First-principles data

According to mBEEF, the (010) face of IrPdSi$_2$ [P2$_1$/m, no. 11] (8.8 Å film) has a work function Φ of 5.01 eV.

At the HSE06 level, the (100) face of Hf$_2$AgZn$_2$ [P4/mbm, no. 127] (10.0 Å film) shows a work function Φ of 3.60 eV.

According to PBEsol, the (001) face of SrCaInN [Cmcm, no. 63] (9.9 Å film) has a work function Φ of 3.18 eV.

At the HSE06 level, a slab cut parallel to the (10$\bar{1}$0) plane of BaSr$_2$Au$_6$ (about 7 Å thick ({11-20} on the underlying hexagonal axes), with Ag for the outermost Au) shows a work function Φ of 3.30 eV.

At the PBEsol level, the (001) surface of Pd2NiTe4 [C2/m] (11.6 Å film) shows a work function Φ of 4.71 eV.

According to LDA, the (100) face of Cu$_8$As [I4/mmm, no. 139] (7.7 Å film) has a work function Φ of 4.63 eV.

At the r²SCAN+SOC level, the (11-20) surface of Nb4SnC2S [P-6m2] (4.9 Å film) shows a work function Φ of 3.79 eV.

At the HSE12 level, the (100) face of Zr$_4$RhGa [I422, no. 97] (9.9 Å film) shows a work function Φ of 3.31 eV.

According to HISS, the (100) face of SrPt$_2$ZnGe [I$\bar{4}$m2, no. 119] (10.8 Å film) has a work function Φ of 3.87 eV.

At the WC level, the (010) surface of TaRhGe [Pnma] (7.7 Å film) shows a work function Φ of 4.49 eV.

According to HSE06, the (110) face of Ag$_8$Zn$_2$Ga [C2/m, no. 12] (7.8 Å film) has a work function Φ of 4.09 eV.

According to PBEsol, the (010) face of Pd$_3$Au$_4$ [Immm, no. 71] (7.9 Å film) has a work function Φ of 5.32 eV.

According to HSE06, the (110) face of Ti$_2$Rh [I4/mmm, no. 139] (4.3 Å film) has a work function Φ of 4.14 eV.

At the r2SCAN level, the (10$\bar{1}$0) face of Ta$_2$RuFe$_3$ [P6$_3$/mmc, no. 194] (4.1 Å film) shows a work function Φ of 4.24 eV.

At the HSE06 level, a slab cut parallel to the (10$\bar{1}$0) plane of Nb$_2$IrAl$_3$ (about 9 Å thick (on the ordered crystal's own axes), with Co for the outermost Al) (remark: doubtful) shows a work function Φ of 3.97 eV.

According to PBEsol, the (001) face of Zr$_6$N$_2$O [Pnnm, no. 58] (9.7 Å film) has a work function Φ of 3.06 eV.